Computed values

BaPdAgSb2 (space group P4/nmm) by PET-MAD-S 1.6 (machine-learned potential) -> V/N 25.7 Å3/atom
Co2HfMn2Zn (space group P-4m2), 2/2 SL by HSE03 -> density of states within about 0.4 eV of the Fermi energy 0.521 states/eV per atom, spin polarisation in the vicinity of the Fermi level -26.16 %, maximum spin magnetic moment on a single atom 3.710 μB
Au4InLa (space group F-43m) by PET-OMat-S (machine-learned potential) -> formation energy from the elements -0.53 eV/atom
CPt3Sr (space group P4mm) by r2SCAN meta-GGA -> density of states within about 0.4 eV of the Fermi energy 0.202 states/eV per atom
AlSnTi6 (space group P-3m1), 2/2 SL by r2SCAN+SOC (remark: doubtful: it includes the strain energy of another functional's geometry) -> formation energy from the elements -0.32 eV/atom
Cd2OTe (space group I-42d) by TPSS -> calculated bandgap energy 0.00 eV
RbScSe2 (space group R3m) by revTPSS -> hole effective mass (harmonic mean over directions) 0.477 m_0
AsTe2Y3 (space group P-3m1) by MACE-MPA-0 (machine-learned potential) -> bulk modulus 64 GPa
Ce2IrPtSi2 (space group Imm2), 1/1 SL by TM -> density of states within about 0.4 eV of the Fermi energy 2.163 states/eV per atom
AuNiPdSn2 (space group P3m1) by r2SCAN meta-GGA -> lattice parameter a 4.394 Å, lattice parameter c 5.503 Å, density ρ 10.82 g/cc, ⟨dNN⟩ 2.657 Å, avg. distance from Pd to its 11 NNs 2.798 Å
CCoFe (space group P2_12_12), 2/2 SL by PBEsol+DMFT -> calculated bandgap energy 0.00 eV
Ba2FHI2 (space group P2_1/m), 2/2 SL by PET-MAD-S 1.6 (machine-learned potential) -> V/N 29.1 Å3/atom
monoclinic BaBiO3 (space group C2/m) by GGA-PBEsol -> formation energy from the elements -1.94 eV/atom
CMoNNb (space group P-3m1), 2/2 SL by r2SCAN meta-GGA -> density ρ 8.286 g/cc, ⟨dNN⟩ 2.211 Å, lattice parameter a 2.947 Å, lattice parameter c 11.45 Å, avg. distance from N to its 6 NNs 2.221 Å, avg. distance from C to its 6 NNs 2.226 Å
CHf2Mg (space group R-3m) by PET-MAD-S 1.6 (machine-learned potential) -> polycrystalline shear modulus in the Voigt-Reuss-Hill approximation 59.44 GPa, Hill Young's modulus EH 145.9 GPa, second-order elastic constant C11 225.0 GPa, second-order elastic constant C12 25.20 GPa, second-order elastic constant C13 38.26 GPa, second-order elastic constant C33 156.1 GPa
rock salt NY by r2SCAN meta-GGA -> polycrystalline longitudinal sound velocity 7.654 km s⁻¹, vt (polycrystal) 4.696 km s⁻¹, θD from the mean sound velocity 630.3 K